Computed values

Compound	System	Functional	Mixing energy relative to isostructural Sb<sub>2</sub>Se<sub>3</sub> and Sb<sub>2</sub>Te<sub>3</sub> sheets [meV/atom]
Sb<sub>4</sub>Te<sub>5</sub>Se	isolated sheet	DFT (PBEsol)	-2.549